We ran DFT (r2SCAN) on V$_{5}$NbC$_{2}$N$_{4}$ (space group Amm2) and found that its enthalpy of formation is -0.8 eV atom⁻¹.

When LiCdSeCl (space group R3m) is calculated with PET-OMAD-S (machine-learned potential), the enthalpy of formation is -1.1 eV atom⁻¹.

We ran DFT (r2SCAN) on TiVSi2 (space group P2/m) and found that its density of states within about 0.2 eV of the Fermi energy is 0.650 states/eV per atom and its avg. Fermi velocity v$_{F}$ is 3.710 10⁵ m/s.

We ran DFT (PBEsol) on GeSi2 (space group I41/amd) (+2.4% biaxial strain in the (001) plane, other dimensions held) and found that its E$_{strain}$ is 14.22 meV per atom and its average in-plane stress (σ$_{xx}$ + σ$_{yy}$)/2 (tensile > 0) is 4.333 GPa.

We ran hybrid DFT (HSE06) on Ti$_{3}$NbMoGe$_{3}$ (space group P4mm) and found that its net magnetization is 0.2 Bohr magnetons per atom.

When BaAg$_{2}$SnS$_{3}$Se (space group P1) is calculated with PET-MAD-S 1.6 (machine-learned potential), the bulk elastic modulus is 36 GPa.

When PtCu (space group Pmma) is calculated with PBEsol+SOC, the density of states within about 0.2 eV of the Fermi energy is 0.889 states/eV per atom.

We ran MACE-MPA-0 (machine-learned potential) on TiRu4Al3 (space group I4/mmm) and found that its Hill-averaged shear modulus G$_{H}$ is 116.8 GPa, its VRH Young's modulus is 292.8 GPa, its C$_{11}$ is 344.4 GPa, its C$_{12}$ is 133.1 GPa, its C$_{13}$ is 108.5 GPa and its C$_{33}$ is 389.9 GPa.

We ran PET-OMat-S (machine-learned potential) on Ge3Si (space group P-4m2) (at 6 GPa) and found that its atomic volume is 21 Å^3/atom.

When Ta$_{3}$W$_{5}$ (space group Im-3m) is calculated with PET-MAD-S 1.6 (machine-learned potential), the bulk elastic modulus is 197 GPa.

When AgCu$_{2}$AlO$_{4}$ (space group I-42m) is calculated with PET-OMat-S (machine-learned potential), the Hill-averaged shear modulus G$_{H}$ is 29.10 GPa, the VRH Young's modulus is 80.07 GPa, the C$_{11}$ is 214.2 GPa, the C$_{12}$ is 134.9 GPa, the C$_{13}$ is 102.7 GPa and the C$_{33}$ is 86.76 GPa.

We ran DFT (r2SCAN) on TiCo4Al3 (space group I4/mmm) and found that its density of states within about 0.2 eV of the Fermi energy is 0.482 states/eV per atom, its spin polarisation in the vicinity of the Fermi level is 66.17 % and its largest local spin magnetic moment μ$_{spin}$ is 0.536 Bohr magnetons.

We ran DFT (PBEsol) on Sc$_{2}$CoIn (space group Cmmm) and found that its atomic volume is 18 Å^3/atom.

When NiTa$_{7}$ (space group P4/mmm) is calculated with HISS, the atomic volume is 17 Å^3/atom.

We ran DFT (PBEsol) on Al$_{4}$AuCu (space group I422) (cell parameters taken from Mg$_{4}$AuCu) and found that its lowest Γ-point phonon frequency excluding acoustic modes (imaginary reported as negative) is 58.15 cm-1.

We ran DFT-LDA on Mn$_{2}$FeCo$_{3}$Si$_{6}$ (space group C2/m) (remark: doubtful: it includes the strain energy of another functional's geometry) and found that its energy of mixing ΔE$_{mix}$ (reference states: MnCoSi$_{2}$ and FeCoSi$_{2}$, both in space group P4/mmm) is -6.135 meV per atom.